Calculated properties

| Formula | Symmetry | Functional | Compression modulus [GPa] |
|---|---|---|---|
| AuSO4 (gold(II) sulfate) | P-1 | r2SCAN+rVV10 | 26 |